Simulation summary

r2SCAN+rVV10 gives zinc blende AlN co-doped with 12.5% Sr and 12.5% Zr on the cation sites (stress-free, one quasi-random Al36Sr6Zr6N48 cell) a mean Al charge state from Bader partitioning, positive for electron loss of 2.48 e, a mean Zr charge state from Bader partitioning, positive for electron loss of 2.24 e, a mean Sr charge state from Bader partitioning, positive for electron loss of 1.40 e and a mean N charge state from Bader partitioning, positive for electron loss of -2.31 e.
r2SCAN+rVV10 predicts that B1-phase AlN with Ga occupying 12.5% and Gd occupying 12.5% of cation sites (stress-free, one quasi-random Al36Ga6Gd6N48 cell) has a mean Al charge state from Bader partitioning, positive for electron loss of 2.52 e, a mean Gd charge state from Bader partitioning, positive for electron loss of 1.90 e, a mean Ga charge state from Bader partitioning, positive for electron loss of 1.70 e and a mean N charge state from Bader partitioning, positive for electron loss of -2.34 e.
r2SCAN+rVV10 predicts that 12.5 cat.% Al-doped tetragonal (P42/nmc) ZrO₂ with charge-compensating vacancies on 3.12% of the oxygen sites and the dopants filling consecutive cation planes perpendicular to the c axis of the polar phase (stress-free, Zr28Al4O62 cell) has a mean Al charge state from Bader partitioning, positive for electron loss of 2.58 e, a mean Zr charge state from Bader partitioning, positive for electron loss of 2.69 e and a mean O charge state from Bader partitioning, positive for electron loss of -1.38 e.
r2SCAN+rVV10 predicts that B1-phase AlN with Ca occupying 12.5% and Sn occupying 12.5% of cation sites (stress-free, one quasi-random Al36Ca6Sn6N48 cell) has a mean Al charge state from Bader partitioning, positive for electron loss of 2.52 e, a mean Sn charge state from Bader partitioning, positive for electron loss of 2.20 e, a mean Ca charge state from Bader partitioning, positive for electron loss of 1.39 e and a mean N charge state from Bader partitioning, positive for electron loss of -2.34 e.